DFT results

r2SCAN meta-GGA run on AgGaSc(100) slab in Immm, 4.5 Å thick layer finished: mean nearest-neighbor separation = 2.800 Å, film thickness (nucleus to nucleus) = 2.662 Å, minimum distance between any two atoms = 2.760 Å
r2SCAN meta-GGA run on Ni4S(001) slab in P-421c, 7.5 Å thick layer finished: mean nearest-neighbor separation = 2.149 Å, film thickness (nucleus to nucleus) = 6.256 Å, minimum distance between any two atoms = 2.115 Å